Computed values

At the LDA level, α-arsenic tritelluride (space group C2/m, monoclinic) (-4.5% [001] uniaxial strain, lateral dimensions fixed) shows an energy relative to the unstrained cell of 11.84 meV/atom and a uniaxial stress, positive in tension of -3.050 GPa. According to PET-OMAD-S+D3(BJ) (machine-learned potential), BiSbSTe2 (space group Cm) (+2% uniaxial strain along [010]) has an energy relative to the unstrained cell of 1.469 meV/atom and a uniaxial stress, positive in tension of 0.833 GPa. According to r2SCAN+D3(BJ), rhombohedral tungsten disulfide (+0.5% uniaxial deformation along [112̄0]) has an energy relative to the unstrained cell of 0.312 meV/atom and a uniaxial stress, positive in tension of 1.187 GPa. According to HSE06, cubic MoNiAl₂ (space group Fm3̄m, cubic) ((001) in-plane biaxial strain of +1%) (remark: doubtful) has an energy relative to the unstrained cell of 2.123 meV/atom. According to PBEsol, Li2TlPO4 (space group I-42m) (-1.5% uniaxial strain along [100], other dimensions held) has an energy relative to the unstrained cell of 1.207 meV/atom and a uniaxial stress, positive in tension of -1.589 GPa. At the r2SCAN level, Rb2NaP (space group P63/mmc) (-1.5% biaxial strain in the (0001) plane) shows an energy relative to the unstrained cell of 1.768 meV/atom and a mean in-plane stress, positive in tension of -0.565 GPa. According to mBEEF, orthorhombic CsRb₂MgBr₅ (space group Immm, orthorhombic) (+1.5% biaxial strain in (100), no Poisson relaxation) has an energy relative to the unstrained cell of 1.701 meV/atom and a mean in-plane stress, positive in tension of 0.586 GPa. At the r2SCAN level, trigonal Hg₂Zn₄S₃Se₃ (space group P3m1, trigonal) (+1% uniaxial deformation along [0001]) shows an energy relative to the unstrained cell of 0.688 meV/atom and a uniaxial stress, positive in tension of 0.954 GPa. According to HSE06, tetragonal LiCu₂BiS₄ (space group I4̄2m, tetragonal) ((001) in-plane biaxial strain of +1.5%) has an energy relative to the unstrained cell of 1.529 meV/atom and a mean in-plane stress, positive in tension of 0.778 GPa. At the PBEsol level, rhombohedral AlB₄N₃P₂ (space group R3m, rhombohedral) (-3% biaxial strain in (0001), no Poisson relaxation) shows an energy relative to the unstrained cell of 28.60 meV/atom and a mean in-plane stress, positive in tension of -17.78 GPa. According to r2SCAN, cubic magnesium silicide ((001) in-plane biaxial strain of +2%) has an energy relative to the unstrained cell of 7.338 meV/atom and a mean in-plane stress, positive in tension of 2.695 GPa. At the r2SCAN level, monoclinic Ca₄PCl₅ (space group C2/m, monoclinic) (+2% uniaxial deformation along [100]) shows an energy relative to the unstrained cell of 2.138 meV/atom and a uniaxial stress, positive in tension of 1.207 GPa.